formula & symmetry & functional & remark & theoretical E_gap [eV] \\
\hline
AlPuO3 & Pm-3m & r2SCAN & - & 0.20 \\
rhombohedral Br8Cs3SrTl3 & R-3m, No. 166 & HSE06 & - & 4.40 \\
rhombohedral CaMgS8Sc4 & R3m, No. 160 & HSE06 & - & 3.16 \\
monoclinic BrF5Hg & C2/c, No. 15 & HSE06 & - & 3.63 \\
Ag2Mg2AsO6 & C2/m & HSE06 & - & 0.00 \\
trigonal F9HgK3Ni2 & P-3m1, No. 164 & r²SCAN+U & - & 3.33 \\
rhombohedral H6RhY & R-3m, No. 166 & HSE06 & - & 1.90 \\
elpasolite Cs2F6NaSm & - & HSE06 & 4f levels left out & 9.09 \\
tetragonal BiCu2NaO4 & P4/nmm, No. 129 & HSE06 & - & 2.69 \\
orthorhombic Cl2HK3O6PtS2 & Cmc21, No. 36 & HSE06 & - & 4.59 \\
rhombohedral Li3CmTe3 & R-3, No. 148 & HSE06 & - & 2.60 \\
cubic Cr4GeSe8 & F-43m, No. 216 & HSE06 & - & 0.00 \\